{"compound": "monoclinic tungsten trioxide", "space_group": "#14", "system": "Pb-on-W substitution (site 2 of 2), 1 in 8", "method": "HSE", "remark": "doubtful: it includes the strain energy of another functional's geometry", "substitution energy [eV]": 11.24}
{"compound": "tetragonal Mg3Pt12Ag", "space_group": "#123", "system": "In-on-Mg substitution (site 1 of 2), 1 in 6", "method": "r²SCAN+SOC", "substitution energy [eV]": 0.86}
{"compound": "Mn2Ni5Si", "space_group": "Pbam", "system": "Mo substituting for Mn, 1 in 8", "method": "HSE", "remark": "doubtful: it includes the strain energy of another functional's geometry", "substitution energy [eV]": 1.58}
{"compound": "rhombohedral Ca2Pt3Sn", "space_group": "#166", "system": "Au-on-Pt substitution, 1 in 12", "method": "r²SCAN-L", "remark": "doubtful: it includes the strain energy of another functional's geometry", "substitution energy [eV]": 0.74}
{"compound": "orthorhombic WMoC2", "space_group": "#44", "system": "S-on-C substitution (next to 4 Mo and 2 W), 1 in 16", "method": "GGA-PBEsol", "substitution energy [eV]": 0.19}
{"compound": "tetragonal Nb4O5", "space_group": "#137", "system": "Se-on-O substitution (site 1 of 2), 1 in 20", "method": "SevenNet-0 (machine-learned potential)", "substitution energy [eV]": 4.88}
{"compound": "Au2Zn3Sn2", "space_group": "P63/mmc", "system": "In substituting for Sn, 1 in 12", "method": "MS0", "remark": "doubtful: it includes the strain energy of another functional's geometry", "substitution energy [eV]": -0.35}
{"compound": "monoclinic Mo2Sb3", "space_group": "#12", "system": "Bi-on-Sb substitution (site 3 of 3), 1 in 18", "method": "optB88-vdW", "remark": "doubtful: it includes the strain energy of another functional's geometry", "substitution energy [eV]": 0.51}
{"compound": "A15 niobium-germanium", "system": "Sc-on-Ge substitution, 1 in 8", "method": "HSE", "substitution energy [eV]": 1.72}
{"compound": "Ti2In", "space_group": "Cmcm", "system": "Ga substituting for In, 1 in 12", "method": "r²SCAN", "substitution energy [eV]": -0.41}
{"compound": "monoclinic ScNiAl4", "space_group": "#11", "system": "Ga-on-Al substitution (4-fold site), 1 in 16", "method": "PET-MAD-S 1.6 (machine-learned potential)", "substitution energy [eV]": 0.12}
{"compound": "rhombohedral ScInTe2", "space_group": "#160", "system": "Bi-on-Te substitution (site 1 of 2), 1 in 14", "method": "PET-OMat-S (machine-learned potential)", "substitution energy [eV]": 1.62}
{"compound": "trigonal palladium silicide", "space_group": "#157", "system": "Ni-on-Pd substitution (4-fold site), 1 in 18", "method": "r²SCAN", "substitution energy [eV]": 0.31}
{"compound": "orthorhombic MgYCu", "space_group": "#57", "system": "Al-on-Mg substitution, 1 in 8", "method": "optB88-vdW", "remark": "doubtful: it includes the strain energy of another functional's geometry", "substitution energy [eV]": -0.67}
{"compound": "Ba2SnBi2", "space_group": "Cc", "system": "La substituting for Ba (7-fold site), 1 in 12", "method": "GGA-PBEsol", "substitution energy [eV]": 0.37}
{"compound": "monoclinic RuIr2Cu2Al4", "space_group": "#5", "system": "Fe-on-Ru substitution, 1 in 4", "method": "BEEF-vdW", "remark": "doubtful: it includes the strain energy of another functional's geometry", "substitution energy [eV]": -0.62}